First-principles data

TM gives As2CaMn2 (space group P-3m1) (remark: not the ground state) a net moment of 1.1 μB per atom.
OFR2 predicts that CMgNi2Rh (space group P4/mmm) (on the lattice of MgCoNi2C) has a net moment of 0.0 μB per atom.